Mg2CdZnSe4 (I-4) by r2SCAN → B0 53 GPa